Simulation summary

Ba6Au2Al [Fmmm, no. 69], neutral native Au interstitial, 27-atom cell, from the pure elements
functional: GGA-PBEsol
formation energy: -0.8 eV

Ba3NiN2O [P4/mmm], neutral O vacancy, 28-atom cell, from the pure elements
functional: r²SCAN
formation energy: 5.9 eV

TiCo2Al5 [I4/mmm, no. 139], neutral interstitial C, 32-atom cell, from the pure elements
functional: r²SCAN
formation energy: 0.1 eV

In4As3Sb [I-42m, no. 121], neutral As vacancy (site 1 of 2), 32-atom cell, from the pure elements
functional: HSE
remark: doubtful: it includes the strain energy of another functional's geometry
formation energy: 3.0 eV